DFT results

With DFT-r2SCAN, we obtain for GaCu$_{3}$Au$_{3}$ (space group P6$_{3}$/m) an a-axis lattice constant of 7.252 Å, a cell length c of 4.528 Å, a theoretical density of 13.71 g/cm^3, a mean nearest-neighbor separation of 2.575 Å and a shortest interatomic distance d$_{min}$ of 2.560 Å.
With DFT-r2SCAN, we obtain for Pt$_{7}$Sc (space group Fm$\bar{3}$m) an a-axis lattice constant of 7.923 Å.
Calculations on In$_{2}$Ag$_{2}$S$_{3}$Se (space group C2) with DFT-r2SCAN yield an a-axis lattice constant of 12.90 Å, a b lattice parameter of 5.918 Å and a cell length c of 5.996 Å.
With DFT-r2SCAN, we obtain for In$_{3}$SbSe$_{2}$ (space group I4/mmm) an a-axis lattice constant of 4.220 Å and a cell length c of 17.63 Å.
Calculations on Fe7GaN2 (space group Fm-3m) with DFT-r2SCAN yield an a-axis lattice constant of 7.592 Å.
Calculations on a substitutional As impurity at the P site (next to 2 P and 2 W) in WP$_{4}$ (space group C2/c) (substitution level 1/24) with DFT-r2SCAN yield an a-axis lattice constant of 5.345 Å, a b lattice parameter of 11.17 Å, a cell length c of 5.891 Å, a doped-site bond distance d$_{avg}$, averaged over the 4 nearest neighbours of 2.401 Å and a relative change in mean atomic volume of 0.849 %.
With DFT-r2SCAN, we obtain for ZnSc$_{2}$Y (space group P4mm) an a-axis lattice constant of 3.405 Å and a cell length c of 8.266 Å.
Calculations on Al$_{2}$GaZr (space group P4/mmm) with DFT-r2SCAN yield an a-axis lattice constant of 4.069 Å and a cell length c of 4.090 Å.
With DFT-r2SCAN, we obtain for a substitutional Pt impurity at the Zn site in ZnTe (space group P6$_{4}$22) (substitution level 1/12) an a-axis lattice constant of 4.275 Å, a cell length c of 9.695 Å, a doped-site bond distance d$_{avg}$, averaged over the 4 nearest neighbours of 2.659 Å and a relative change in mean atomic volume of -0.964 %.
With DFT-r2SCAN, we obtain for Hf$_{4}$SeS (space group Amm2) an a-axis lattice constant of 11.99 Å, a b lattice parameter of 3.406 Å, a cell length c of 5.911 Å, a theoretical density of 11.35 g/cm^3, a mean nearest-neighbor separation of 2.691 Å and a mean interatomic distance between selenium and its 6 nearest neighbouring atoms of 2.741 Å.
With DFT-r2SCAN, we obtain for a substitutional Li impurity at the In site in chalcopyrite InCuSe$_{2}$ (space group I$\bar{4}$2d) (substitution level 1/10) an a-axis lattice constant of 5.773 Å, a cell length c of 11.64 Å, a doped-site bond distance d$_{avg}$, averaged over the 4 nearest neighbours of 2.522 Å and a relative change in mean atomic volume of -1.256 %.
Calculations on a substitutional N impurity at the O site (4-fold site) in LaBa$_{2}$SbO$_{6}$ (space group C2/m) (substitution level 1/24) with DFT-r2SCAN yield an a-axis lattice constant of 10.58 Å, a b lattice parameter of 6.132 Å, a cell length c of 6.149 Å, an average nearest-neighbor distance at the doped site of 2.044 Å and a relative change in mean atomic volume of 0.551 %.
Calculations on MgCd7Te8 (space group R3m) with DFT-r2SCAN yield an a-axis lattice constant of 4.631 Å and a cell length c of 90.64 Å.
Calculations on a substitutional Fe impurity at the Co site in CoTi (space group Pm$\bar{3}$m) (substitution level 1/16) with DFT-PBEsol yield an a-axis lattice constant of 2.940 Å, a doped-site bond distance d$_{avg}$, averaged over the 8 nearest neighbours of 2.534 Å and a relative change in mean atomic volume of -0.052 %.
With DFT-r2SCAN, we obtain for HfTiF6 (space group Fm-3m) an a-axis lattice constant of 8.181 Å.
With DFT-r2SCAN, we obtain for a substitutional Re impurity at the Sn site in orthorhombic SnCd$_{2}$O$_{4}$ (substitution level 1/4) an a-axis lattice constant of 5.572 Å, a b lattice parameter of 9.943 Å, a cell length c of 3.194 Å, a doped-site bond distance d$_{avg}$, averaged over the 6 nearest neighbours of 2.039 Å and a relative change in mean atomic volume of -0.348 %.